With HISS, we obtain for monoclinic Ca2 Cl3 N3 Sr3 Zn1 (Cm, No. 8) (remark: doubtful: it includes the strain energy of another functional's geometry) an enthalpy of mixing ΔH_mix from the R3m end members SrCaNCl and SrZnNCl of -54.53 meV/atom.